Computed values

According to ωB97M-V//ωB97X-D3(BJ), the gas-phase dissociative electron attachment e⁻ + Ta(CH2SiMe3)Cl4 → Ta(CH2SiMe3)Cl3⁻ + Cl (remark: not checked against measurements; a ground state's spin is unsure) has a thermochemical threshold E_th(0 K) of 2.32 eV.

According to DFT-r2SCAN, V_O near the SiO2/4H-SiC interface, polar (0001) and (000-1) faces (5.2 Å into the amorphous SiO2 from interface 1, the Si face, (0001), of 4H-SiC against SiO2, total charge +1, reaction: Si-H-Si → Si-Si + H on a nearby anion) (remark: one path at one site in one model; not checked against measurements) has an E_a,fwd of 2.48 eV.

At the r2SCAN+rVV10 level, a substrate-free HfO2 film with a thickness of 10 cation layers, cut parallel to the (101) plane of the polar Pca21 crystal (polar along c, both faces bare) (remark: not checked against measurements; includes the effect of the field from its faces' net charge; it may have no barrier to the lower form; only metastable) shows a ΔE above the lowest-energy configuration found for the same film of 78 meV per cation.

At the DFT-r2SCAN level, V_Hf in HfZrO4 (HZO) in Pc (overall spin moment 0 μB when the defect charge is 0, 1 μB when it is -1) (remark: the same atoms are lower as another defect; a lower electronic state was found; the host also self-traps holes; such energies were too low in their lab check) shows a vertical photoionisation energy for hole release from charge state 0 of 4.38 eV.

At the TASK on r2SCAN+rVV10 geometries level, a shorted capacitor of wurtzite Al0.67Sc0.33N (0001) on Mo(110) and under Ti-ended TiN(111) (8 cation planes thick, ordered alloy with zigzag chains of the rarer cation, bcc Mo and rock-salt TiN strained to fit the film, abrupt single-domain model, polarized toward the top interface) (remark: the same calculation in HSE06 missed its lab check; the top electrode is strained by up to 5.6%) shows an n-type SBH (polarization away from the interface) of 1.45 eV, an electron SBH at the interface on the head side of the polarization vector of 2.14 eV, an E_F − E_V at the interface that the polarisation points away from of 2.60 eV and a hole Schottky barrier height with polarization pointing toward the interface of 1.90 eV.

According to PBEsol ΔSCF on r2SCAN+rVV10 geometries, an N atom (bonded to 2 C and Hf, and to Ru of the surface; one of 3 alike) of intact adsorbed Hf(NEt2)4 on Ru(0001) (clean surface) (coverage 0.63 × 10¹⁴ cm⁻²) (remark: its lab check passed, but had no case like this) has a binding energy of the N 1s photoemission line (zero at the Fermi level, calibrated using one measured line) of 398.67 eV.

According to optB88-vdW//rev-vdW-DF2, the reaction H2* + Cl* → HCl* + H* on Ni/Si-terminated NiSi(010) (axes b < a < c) (remark: not checked against measurements) has a reaction energy for separately adsorbed reactants and products of 0.73 eV.

At the HSE06 ΔSCF on r2SCAN+rVV10 geometries level, a surface O atom (bonded to Ti; accepting an H bond from N, accepting 2 H bonds from O; 0.2 Å below the adsorbate-free surface's top heavy atom) beside reacted HNMe2 (turned into C2H8N (with H from the slab, with no bond to the surface)) on hydroxylated anatase TiO2 (001) facet with 4.7 singly coordinated OH groups per nm² (coverage 0.78 × 10¹⁴ cm⁻²) (remark: the real surface's full reconstruction is left out; other products may be lower) shows a BE(O 1s) relative to E_vac of the surface prior to adsorption (single-line experimental calibration) of 535.30 eV and an O 1s binding energy shift relative to the substrate peak of -0.46 eV.

According to r2SCAN+rVV10 on rev-vdW-DF2 geometries, an ordered monolayer of the sulfonic acid C10H5F17O3S (R-SO3H → RSO3* + ½ H2, R = 1H,1H,2H,2H-perfluorodecyl) on bare TiN(100) (3.2 molecules per nm², 2 per cell) (remark: not checked against measurements) has a reaction energy per molecule relative to the uncoated surface and gas-phase molecules (negative = favorable) of -3.83 eV and a work function Φ of the uncoated substrate of 2.79 eV.

According to optB88-vdW//rev-vdW-DF2, the reaction chd* → cyclo[CH2CHCHCHCHCH]* + H* on Mo(110) precovered with 2.3 (EtCp) per nm² (1.75 nm² cell, chd: 1,3-cyclohexadiene) (remark: the same calculation in rev-vdW-DF2 missed its lab check on clean surfaces' barriers; the clean surface's cell may differ in width) has a change in apparent activation energy relative to the clean surface, both measured from the gas phase of 1.45 eV.

At the LAK on r2SCAN geometries level, an O atom (bonded to 1 In, 1 Ga and 1 Zn; 3.11 Å from the defect) at an O vacancy holding one H (charge +1; as H on metal; the missing O was bonded to 2 In, 1 Ga and 1 Zn; nearest metals Ga at 2.1 Å, In at 2.2 Å, Zn at 2.3 Å, In at 2.9 Å and Ga at 3.5 Å) in amorphous mixed oxide of indium, gallium and zinc in the atomic proportions 2:3:1 (remark: such values missed their lab check; a learned potential made the glass) shows a C_Q (e²qQ/h) of ¹⁷O of 4.34 MHz.

At the rev-vdW-DF2 level, the reaction HCOOH* → HCO* + OH* on Rh(111) precovered with 1.3 hfac per nm² (1.57 nm² cell, hfac: hexafluoroacetylacetonate) (remark: not checked against measurements) shows a reaction energy for separately adsorbed reactants and products of -0.11 eV.

According to PBEsol ΔSCF on r2SCAN+rVV10 geometries, a surface O atom (bonded to 2 Al; 4.9 Å below the adsorbate-free surface's top heavy atom) beside reacted ZrCp(NMe2)3 (turned into C11H24N3Zr (with H from the slab, on O)) on amorphous Al2O3 surface with OH at an areal density of 7.2 nm⁻² (coverage 0.45 × 10¹⁴ cm⁻²) (remark: its lab check passed, but had no case like this; one small patch, and a learned potential made the glass; the surface is metastable, as it has a lower form; other products may be lower) has a BE(O 1s) relative to E_vac of the surface prior to adsorption (single-line experimental calibration) of 534.66 eV and an O 1s binding energy shift relative to the substrate peak of -1.38 eV.

According to LAK on r2SCAN geometries, a Ga atom (bonded to 4 O; 2.79 Å from the defect) at an O vacancy holding two H (charge +2; as one H on metal and a hydroxyl; the missing O was bonded to 3 Ga; nearest metals Ga at 2.0 Å, Ga at 2.1 Å, Ga at 2.3 Å, Ga at 2.8 Å and Ga at 3.1 Å) in amorphous In-Ga oxide (In:Ga = 1:2) (remark: such values missed their lab check; a learned potential made the glass; the sign means little, as η is near 1) has a gallium-71 quadrupolar coupling C_Q of 21.1 MHz.

According to a mean-field microkinetic model on optB88-vdW//rev-vdW-DF2 (worse than guessing on published processes), thermal ALD of Pt on Pt(111) from Pt(MeCp)(CH3)3, then O2, then H2 (doses: 10 Pa for 2 s then 100 Pa for 10 s then 100 Pa for 10 s, with 5 s purges) (remark: this model missed its lab check; the model has no sink for the precursor's carbon, so any that stays limits growth) has an ALD window lower temperature limit, 50–400 °C scan of 250 °C.

At the r2SCAN with half a core hole level, an O atom (of a hydroxyl; neighbours Ga at 2.19 Å (which has 6 O), In at 2.25 Å (5 O), In at 2.31 Å (6 O); H at 0.971 Å; 0.97 Å from the defect) at interstitial H (charge +1; as a hydroxyl; nearest metals Ga at 2.5 Å, In at 2.6 Å, Ga at 2.6 Å, In at 2.6 Å and Ga at 2.7 Å) in amorphous In-Ga-O with In:Ga = 1:5 (remark: such values missed their lab check; a learned potential made the glass) shows an O K-edge XAS onset shift vs. the same atom in the defect-free structure of 2.21 eV and an O K-edge absorption centroid shift relative to the same atom without the defect of 1.15 eV.

At the r2SCAN+rVV10 level, a free-standing (001) film of 8 cation layers cut from α-PbO2-type (Pbcn) GeO2 (indexed on a 4.3 × 5.3 × 4.8 Å cell, bare) (remark: this method missed its lab check) shows a percent change in the distance between cation planes 1 and 2 with respect to the bulk (counting inward from each surface and averaging the two) of 0.6 %, a percent change in the distance between cation planes 2 and 3 with respect to the bulk (counting inward from each surface and averaging the two) of 0.5 % and a percent change in the distance between cation planes 3 and 4 with respect to the bulk (counting inward from each surface and averaging the two) of 0.0 %.

According to HISS, the H_i–S_C complex in 4H-silicon carbide in P63mc (quasi-cubic C site, spin moment 0 μB in charge state +3 and 1 μB in charge state +2) (remark: a lower electronic state was found; it has rearranged away from the named sites; one charge is never the lowest (negative U); the pair isn't bound at some charges; one vibration describes it poorly; from an extrapolated curve; such barriers missed their lab check, and real ones can be far lower) has a height of the crossing point above the initial-state minimum in the configuration coordinate diagram, electron capture at q = +3 of 0.06 eV.

At the DFT-HSE06 level, C on P's site next to P on In's site in zinc-blende InP in F-43m (charge 0, spin 1/2, about Cs symmetry, nucleus: C with 1 P at 1.79 Å and 3 In at 2.32 to 2.35 Å, part of the defect, 3.82 Å from the atom with the most spin) shows a smallest-magnitude principal value of the ¹³C hyperfine tensor of 56.9 MHz, an intermediate-magnitude principal value of the ¹³C hyperfine tensor of 57.6 MHz, a principal ¹³C hyperfine coupling constant of largest magnitude of 71.8 MHz and a core-polarization correction to the ¹³C Fermi-contact hyperfine coupling of -2.96 MHz.

At the level of a collision-limit estimate on CCSD(T)//PBE0-D3(BJ), the gas-phase reaction In(allyl)3 → In(allyl)2 + allyl (remark: not checked against measurements; the program warned about an electronic state) shows an upper-limit estimate of log10(k_∞ / s⁻¹) at T = 200 °C of -1.2.

At the DFT-r2SCAN level, diffusion of interstitial cobalt in hexagonal TaN (tantalum mononitride) in P-62m (remark: not checked against measurements; may not be converged with the cell's size) shows a solution energy at the highest saddle point, relative to bulk Co of 7.54 eV.

At the DFT-r2SCAN level, B segregant at the coincidence interface between Cu(111) and β-Si3N4(0001) (A = 0.50 nm² per solute, coincidence lattice of 9:1 surface meshes, azimuthal rotation 0°, Si3N4 strained by -0.3% and -0.3%) (remark: this method missed its lab check; an idealized interface, with no sites tried inside the Si3N4; the fracture surfaces are metastable; may not be fully relaxed; the conductor would break within itself first; holds only for this coverage, as the guest rebuilds the face; includes a transfer of charge that parted faces wouldn't have) shows a ΔW_sep per solute atom (Rice-Wang), solute on the Si3N4 fracture surface, negative for embrittlement of -2.02 eV and a change in ideal work of separation per unit area on solute segregation, solute remaining on the Si3N4 surface of -0.65 J/m².

According to DFT-HSE06, Re_Ga in monoclinic InGaZnO4 (IGZO) in P2/m (Ga and Zn ordered in rows, charge +1, spin 3/2, about C1 symmetry, nucleus: O with 1 Re at 1.93 Å and 2 Zn at 1.98 to 2.07 Å, 1.93 Å from the atom with the most spin) has a site-projected net spin of p character (PAW sphere) of 0.080 electrons.

At the DFT-PBEsol level, a lone W adatom on the Ge-alloyed Cu(111) surface, with Ge in 25% of top-layer sites (remark: not checked against measurements; the adatom is metastable, as it's lower once it enters or rearranges the surface; functionals disagree on its spin; the added element's arrangement is assumed) shows an adatom migration barrier for hopping in the most favorable direction of 0.079 eV and an exchange diffusion barrier with a surface atom of 0.082 eV.

At the HISS level, Mn_B in zincblende boron arsenide (overall spin moment 4 μB when the defect charge is 0, 5 μB when it is -1) (remark: from an extrapolated curve; such barriers missed their lab check, and real ones can be far lower) shows a ΔE_b for hole capture, q = -1 (classical, from potential energy curves along the configuration coordinate) of 0.45 eV.

At the ωB97X-D3(BJ) level, the gas-phase protonolysis TS for VOCl3 + H2O2 → VO(OOH)Cl2 + HCl (S = 0 pathway) shows an imaginary frequency ν‡ (absolute value) of 829 cm⁻¹ and a Hirshfeld group charge Q of the atoms originating from the first reactant of -0.10 e.

According to PBE0-D3(BJ)/SMD//B3LYP-D4, the aqueous reaction Si(NHSiH3)2(NH2)-NH2 + H3PO4 + H3O⁺ (Si–N cleavage, silicon nitride cluster model) (reactants plus 3 explicit H2O, preformed etchant complex conc. 1 M, associative mechanism) (remark: this method missed its lab check; ωB97M-V's Si-N barriers are far below those from measured etch rates) has a Gibbs free energy barrier at 25 °C (largest rise from the reactants or any preceding minimum) of 27.4 kJ/mol and a log10 of the per-bond transition state theory rate in s⁻¹ at 25 °C with 1 M preformed etchant complex of 8.0.

According to DFT-PBEsol, the band of the symmetric Si-C stretch of CH3 bonded to Si (one mode per cell) at the reacting site after the step Si-H* + SiMe3(NMe2) → Si-SiMe3* + HNMe2 on Si(100)-(2×1):H with one H bonded to each Si of every dimer (1.2 nm² surface cell) (remark: not checked against measurements; the product may have lower forms) has an integrated IR absorption intensity per cell, polarised along the surface normal of 4.5 km/mol.

At the HSE06 ΔSCF on r2SCAN geometries level, a Ga atom (with a share of the trapped electrons; neighbours O at 1.87, 1.89 and 1.89 Å; nearest metal Zn at 2.41 Å; 1.49 Å from the defect) at an O vacancy with one H 2.3 Å away (charge -1; as H on metal; the missing O was bonded to 1 Ga and 3 Zn; the metals nearest to the vacant site are Zn at 1.3 Å, Ga at 1.5 Å, Zn at 2.0 Å, Zn at 2.4 Å and Zn at 3.5 Å) in amorphous Ga-Zn-O with Ga:Zn = 1:5 (remark: not checked against measurements; a learned potential made the glass; metals trap two of the electrons, and in HSE06 such forms are almost never as stable as charge +1; without the cell's charged background, about 0.2 eV higher per unit of positive charge) shows a ΔE_B(Ga 2p) with respect to the pristine-film Ga average of -0.82 eV.

According to harmonic transition-state theory on rev-vdW-DF2, the reaction Al(CH3CH(CH2)CH3)* + H* → Al* + CH3CH(CH3)CH3* on Al/Cu-terminated θ-CuAl2(101) (remark: this method missed its lab check on barriers) has a log10 of the forward rate constant in s⁻¹ at 200 °C, per site at unit coverages of -3.4, a log10 of the forward rate constant in s⁻¹ at 300 °C, per site at unit coverages of -0.5, a log10 of the forward rate constant in s⁻¹ at 400 °C, per site at unit coverages of 1.5 and a log₁₀(k_−1/s⁻¹), reverse step, per site with θ = 1 for each reacting adsorbate, T = 300 °C of -1.7.

According to HISS, near-interface N_O in an a-HfO2/a-SiO2 stack (interface 1, depth 1.3 Å into a-HfO2, 3 hafnium neighbors) (remark: one site in one model; includes a wider rearrangement of the stack; not converged with the cell's size; an unsure charge correction; the same calculation in HSE06 missed its lab check) has a spacing of the (q/q−1) and (q+1/q) charge transition levels, U_eff = ε(q/q−1) − ε(q+1/q), at q = +2 of 1.34 eV.

At the r2SCAN+rVV10 level, the etch step (*O)2SiF2 + HCl(g) + NH3(g) → (*O)SiClF2 + *OH + NH3(g) (HCl breaking the Si-O back bond, with NH3 as the proton's relay; once the site has reacted with 1 HF) on amorphous SiO2 slab terminated with OH at an areal density of 4.1 nm⁻² (fourfold-coordinated Si, initially 1.57/1.58 Å from its F neighbors and 1.60/1.61 Å from its O neighbors, 1.61 Å bond dissociates, 1.45 nm² simulation cell) (remark: not checked against measurements; a proton is already shared or passed in the adsorbed state; one patch of a glass that a learned potential made; one site of one small amorphous model; the surface is metastable, as it has a lower form) shows a total adsorption energy of the two co-adsorbed reactants (negative for exothermic adsorption) of -2.08 eV.